First-principles data

When the second TS in the Si-Ge bond-breaking reaction of the SiGe model cluster SiH(GeH3)(OH)-GeH3 with HF2⁻(aq) (3 further explicit waters, etchant at 1 mol/L, associative path; at this point: Si-Ge breaks) is calculated with ωB97M-V/SMD//B3LYP-D4, the Wiberg bond index (WBI) for the Si-Ge bond to the departing group is 0.29, the intrinsic atomic orbital partial charge on the central silicon atom is 1.21 e and the net atomic charge of the leaving Ge from IAO population analysis is -0.27 e. When an O atom (bonded to 2 In and 2 Zn at 2.05 to 2.15 Å) in amorphous indium gallium zinc oxide with an atomic ratio of In:Ga:Zn = 4:1:1 (non-defective cell, melt-quench realization 2) is calculated with LAK on r²SCAN geometries (remark: such values missed their lab check; a learned potential made the glass), the ¹⁷O quadrupole coupling constant (C_Q) is -1.10 MHz. When an O atom (bonded to 2 In and 2 Ga; 3.26 Å from the defect) at interstitial H (charge +1; as a hydroxyl; nearest metals Zn at 2.4 Å, Zn at 2.4 Å, Zn at 2.4 Å, Ga at 2.4 Å and In at 2.7 Å) in InGaZnO4 (amorphous, low density, 5.53 g/cm³) is calculated with LAK on r²SCAN geometries (remark: such values missed their lab check; a learned potential made the glass), the ¹⁷O quadrupole coupling constant (C_Q) is 3.09 MHz. When the reaction HfCl4 → HfCl3* + Cl* on a-TiO2 (4.1 OH/nm²) (1.46 nm² slab cell, gas phase at 10 Pa) is calculated with transition-state theory on rev-vdW-DF2//r²SCAN+rVV10 (remark: this method missed its lab check on sticking probabilities; one patch of a glass that a learned potential made; other bonds change too; the product can fall back, so it assumes a further step that takes 1 s), the log₁₀ of the net reaction rate per surface site (s⁻¹) at 150 °C, side reactions ignored is -5.2, the log₁₀ of the net reaction rate per surface site (s⁻¹) at 250 °C, side reactions ignored is -4.4, the log₁₀ of the net reaction rate per surface site (s⁻¹) at 350 °C, side reactions ignored is -4.4 and the log₁₀ of the net reaction rate per surface site (s⁻¹) at 450 °C, side reactions ignored is -5.7. We ran rev-vdW-DF2//r²SCAN+rVV10 on the reaction [C4H7O]* + Ru(PhEt)(Et-chd) → [C4H7O]Ru(PhEt)* + Et-chd (Ru(PhEt)(Et-chd) = (1-ethyl-1,4-cyclohexadiene)(ethylbenzene)ruthenium) at a full inhibitor layer of butanal (bound by butanal → C4H7O* + ½ H2; 3.8 per nm²), less one molecule per cell, on clean (0001) facet of Ru (slab cell with a surface area of 1.57 nm²) (remark: not checked against measurements; a spectator ligand has slipped on or left its metal) and found that its reaction energy to the fully separated products, referenced to the separated reactants is 0.06 eV. When the gas-phase reaction MoO2Br2 + SiF(OSiH3)3 → MoO(OSi(OSiH3)3)Br2F (second reactant: a molecular model of a fluoride; surface modeled: silica) is calculated with ωB97M-V//ωB97X-D3(BJ), the quantum tunnelling correction factor at 100 °C from the Eckart model for the highest transition state is 1, the quantum tunnelling correction factor at 200 °C from the Eckart model for the highest transition state is 1, the quantum tunnelling correction factor at 300 °C from the Eckart model for the highest transition state is 1 and the quantum tunnelling correction factor at 400 °C from the Eckart model for the highest transition state is 1. We ran DD-PBE0 on HSE06 geometries on Ge on Hf's site in HfSiO4 [I41/amd] (charge -1, spin 1/2, about C2v symmetry, nucleus: Si with 4 O at 1.62 to 1.63 Å, 3.7 Å from the atom with the most spin, mean of 2 alike) (remark: this charge is never the stable one) and found that its N↑ − N↓ in the atom's Voronoi cell is 0.005 electrons. When the gas-phase reaction Fe(CO)4(OH2) → Fe(CO)4 + H2O is calculated with ωB97M(2)//PBE0-D3(BJ) (remark: this method missed its lab check; far from the other functionals; a ground state's spin is unsure), the bond dissociation enthalpy (BDE) at 298 K is 106.6 kJ/mol. We ran optB88-vdW//rev-vdW-DF2 on MoO2I2* + B* -> MoO2I* + BI* on Mo (110) (remark: this method puts whole depositions too far uphill; a bond is so stretched that an adsorbate may be little more than its pieces) and found that its ΔE of reaction with adsorbates at infinite separation is 0.59 eV. When the reaction Al* + 3 F* + 2 SiCl4(g) → Al vacancy + AlFCl2(g) + 2 SiFCl3(g) at a top Al atom (originally bonded to 2 O and 2 F) on a-Al2O3 with 7.2 F/nm² (A = 1.11 nm² per surface cell) is calculated with HSE06-D3(BJ)//r²SCAN+rVV10 (remark: r2SCAN+rVV10 missed its lab check on which materials etch; one patch of a glass that a learned potential made; the surface is metastable, as it has a lower form), the overall reaction energy, normalized per atom removed is 2.65 eV. When polar orthorhombic (Pca21) HfO2 with Al on 12.5% of the cation sites and Nb on 12.5% of the cation sites (stress-free, one quasi-random Hf24Al4Nb4O64 cell, uniform polarization reversal with oxygen crossing the cation planes, through Pbcm) is calculated with HSE06 on r²SCAN+rVV10 geometries, the calculated Eg (at the transition state) is 4.36 eV. When (La_Hf, V_O) defect pair at the 180° domain wall parallel to (010) in the polar orthorhombic Pca2₁ phase of Hf0.5Zr0.5O2 (tetragonal pattern preserved, polar layers aligned, layered cation ordering along c, charge state +1, defect at (0, 0, 0) and (-0.25, -0.25, -0.25) in the nonpolar parent cell, 3-fold coordinated O site, one defect per 53 Å² of wall area) is calculated with HSE06 on r²SCAN+rVV10 geometries (remark: not checked against measurements; the defect's form is only metastable; uncorrected for its images' field, which can attract the wall; the defect changes its form as the wall passes), the magnitude of ΔE between the domains on either side of the wall is 0.276 eV. We ran r²SCAN ΔSCF on r²SCAN+rVV10 geometries on a C atom (in C2H6Al; bonded to 3 H and Al; one of 2 alike) of reacted AlMe3 (split into C2H6AlCl (with Cl from the slab, with no bond to the surface) and CH3 (on Si)) on Si(100)-(2×1), with one Cl on each dimer atom (coverage 0.85 per nm²) (remark: its lab check passed, but had no case like this; other products may be lower) and found that its carbon 1s ionisation energy referred to the adsorbate-free surface's vacuum level after calibration against a single measured line is 288.84 eV. We ran ωB97X-D3(BJ) on gaseous MoOF3 and found that its μ_tot is 1.41 D. We ran r²SCAN+rVV10 on an S atom (in ClOS; bonded to O and Cl, and to O of the surface; accepting an H bond from O) of reacted SOCl2 (split into ClO2S (with O from the slab, on Hf) and Cl (on Hf)) on amorphous HfO2 with 6.7 OH per nm² (coverage 0.84 per nm²) (remark: one small patch, and a learned potential made the glass; other products may be lower) and found that its internuclear distance of the sulfur-oxygen bond is 1.52 Å, its internuclear distance of the sulfur-chlorine bond is 2.30 Å, its adsorbate–substrate bond distance d(S–O) is 1.47 Å, its H···A contact length of the accepted hydrogen bond (D = O) is 2.64 Å and its Δz above the uppermost heavy atom of the adsorbate-free surface is 0.2 Å. When a short-circuited metal-insulator-metal stack (metal: Nb(110), insulator: wurtzite Al0.67Sc0.33N(0001)) (8 cation planes thick, ordered alloy with zigzag chains of the rarer cation, bcc Nb strained to fit the film, abrupt single-domain model, at the interface that the polarization points toward) is calculated with r²SCAN+rVV10 (remark: not checked against measurements; the electrode is strained by up to 5.1%), the N_contacts/A for Sc(film)–Nb(electrode) is 13.3 per nm², the length of the shortest contact between scandium in the film and niobium in the electrode is 3.01 Å and the average Sc–Nb contact length (Sc in the film, Nb in the electrode) is 3.29 Å. We ran RPBE//r²SCAN+rVV10 on the reaction Ga(CH3)3(g) → Ga(CH3)2* + CH3* (dissociative adsorption; Ga(CH3)2 goes to the P atom and CH3 to the Ga atom) at two bonded surface atoms (bare Ga and bare P) on clean In0.5Ga0.5P (110) facet (lateral cell area of 1.36 nm²) (remark: not checked against measurements; one random arrangement of the alloy) and found that its overall reaction energy, from the separated reactants to the product is -0.37 eV. When Au migration by the vacancy mechanism in MoSi2 [I4/mmm] (on Mo's site, paired with a vacancy of Mo) is calculated with r²SCAN (remark: not checked against measurements; may not be converged with the cell's size), the vacancy–solute binding energy, positive for attraction is 0.39 eV. We ran rev-vdW-DF2 on Nb 5-mer on monolayer hexagonal BN (without surface reaction) (remark: the same calculation in r2SCAN+rVV10 missed its lab check) and found that its energy of the heaped or upright form less the flat-lying form is -0.66 eV. We ran r²SCAN on Fe in an interstitial position in boron carbide [No. 8] (remark: a lower state may be missing) and found that its Fe local moment for q = -1 (PAW sphere) is 1.02 μB. We ran r²SCAN on HSE06 geometries on Cu on Si's site in Si2N2O [Cmc21] (charge 0, spin 3/2, about C1 symmetry, nucleus: Cu with 1 O at 1.81 Å and 3 N at 1.87 to 1.89 Å, part of the defect and with the most spin) (remark: transition-metal guests' couplings missed their lab check; the orbital term is left out, and may be large) and found that its ⁶³Cu anisotropic hyperfine constant b (A∥ = a + 2b) is 25.2 MHz. When SiCl2(ads) → SiCl(ads) + Cl(ads) on the Rh(111) surface is calculated with optB88-vdW//rev-vdW-DF2 (remark: the same calculation in rev-vdW-DF2 missed its lab check), the forward activation barrier from the adsorbed reactant is 0.11 eV and the Ea,app (from the gas-phase reactant) is -3.23 eV. When an O atom (neighbours Zn at 1.99 Å (which has 4 O), Zn at 2.01 Å (4 O), Zn at 2.02 Å (4 O), In at 2.05 Å (5 O); 2.55 Å from the defect) at an O vacancy (charge +1; the missing O was bonded to 2 In and 1 Zn; nearest metals Zn at 1.7 Å, In at 2.1 Å, In at 2.1 Å, Zn at 2.9 Å and Zn at 3.2 Å) in amorphous In-Zn-O with In:Zn = 1:2 is calculated with LAK on r²SCAN geometries (remark: not checked against measurements; a learned potential made the glass; this form is never the stable one in HSE06), the ¹⁷O a_iso is -26.8 MHz, the smallest-magnitude principal component of the oxygen-17 hyperfine interaction is -17.8 MHz, the intermediate-magnitude principal component of the oxygen-17 hyperfine interaction is -18.3 MHz and the oxygen-17 principal hyperfine parameter A of largest magnitude is -44.3 MHz. We ran PBE0-D3(BJ) on gaseous PdCl2(PMe3)2 and found that its d_Pd-Cl (central atom-ligand bond) is 2.303 Å, its d_Pd-P (central atom-ligand bond) is 2.304 Å, its q_IAO of the central Pd is 0.40 e and its Bader partial charge on the Pd centre is 0.33 e. We ran r²SCAN+rVV10//rev-vdW-DF2 on the reaction C2H4* → CH2CH* + H* on Al/Ni-terminated NiAl(110) precovered with 6.4 Al(CH3) per nm² (0.94 nm² cell) (remark: not checked against measurements; the layer rearranges into a higher form than its reference, and a lower one may exist) and found that its ΔE of reaction with adsorbates at infinite separation is 0.47 eV. We ran rev-vdW-DF2 on the reaction Al(C2H5)2(EtCp)* → Al(C2H5)2* + (EtCp)* on Al/Co-terminated CoAl(110) and found that its Al-C bond length in the transition state (breaking bond) is 3.11 Å, its imaginary frequency of the transition state (magnitude, rigid slab) is 69 cm^-1, its total net Bader charge of the adsorbed species in the TS geometry is -0.43 e and its ZPE correction to the forward barrier is -0.07 eV. When tetragonal (P42/nmc) ZrO2 with N on 3.12% of the anion sites and H on 3.12% of the anion sites (no applied stress or strain, modeled with a Zr32O60N2H2 cell) is calculated with PBEsol (remark: the same calculation in r2SCAN+rVV10 missed its lab check), the average clamped static dielectric constant is 47.6, the smallest principal component of the clamped static dielectric tensor is 21.2, the intermediate principal static dielectric constant at constant strain is 60.0 and the largest eigenvalue of the static dielectric tensor at fixed strain is 61.6. We ran HISS on O vacancy in the vicinity of the a-SiO2/a-ZrO2 interface (d = 5.6 Å from interface 1 into a-ZrO2, local coordination 3 × Zr) (remark: one site in one model; a lower structure may be missing; the same calculation in HSE06 missed its lab check) and found that its effective electron correlation energy, U_eff, of the defect in charge state +1 is 0.50 eV. We ran CCSD(T)//PBE0-D3(BJ) on the gas-phase reaction Ta(vinyl)Cl4 → TaCl4 + vinyl (remark: not checked against measurements) and found that its bond dissociation enthalpy (BDE) at 298 K is 262.4 kJ/mol. We ran r²SCAN with semicore states on an O atom (bonded to 3 Ga at 1.85 to 2.03 Å) in am-Ga2O3 (non-defective cell, melt-quench realization 3) (remark: such values missed their lab check; a learned potential made the glass) and found that its ¹⁷O quadrupole coupling constant (C_Q) is 5.26 MHz. When polar orthorhombic (Pca21) Hf0.5Zr0.5O2 with Mg on 6.25% of the cation sites and compensating vacancies on 3.12% of the O sites ((001) film at -2% biaxial strain, one quasi-random Hf15Zr15Mg2O62 cell, single domain, axis 1 the long one and 3 along the polarization as counted from fluorite) is calculated with r²SCAN+rVV10 (remark: not checked against measurements), the stiffness matrix element C44 is 74 GPa, the stiffness matrix element C55 is 84 GPa and the stiffness matrix element C66 is 115 GPa. When substitutional Ru on the Li site in ferroelectric lithium niobate [No. 161] is calculated with DD-RSH-CAM, the zero-phonon line (ZPL) for hole capture at q = +2 is 3.25 eV, the relaxation energy for hole capture in charge state +2 is 1.09 eV, the mean phonon energy Eph for capture of a hole by the +2 charge state is 75 meV, the lower limit on the Huang–Rhys factor for hole capture by a center of charge +2 is 14.5, the classical hole capture barrier from the configuration coordinate diagram (initial charge +2) is 1.07 eV and the luminescence band maximum for radiative capture of a hole by the defect with charge +2 is 2.16 eV.